compound & symmetry & system & functional & density [g/cm^3] & average nearest-neighbor distance ⟨d$_{NN}$⟩ [Å] \\
\hline
Pb2ZrSnO6 & P4mm & P4mm order with 67% unlike pairs & DFT (PBE) & 8.206 & 2.156 \\